Bi3YS6 (R-3), carriers: electrons, level: amset-hse06, length: 25, thickness: 8, oxide: 2, gates: 2, supply: 1.5, off: -16, permittivity: 32 by HSE → mobility of electrons along the channel 7.2 cm²/(V s), rate at which polar phonons scatter the channel's electrons 159.9 per ps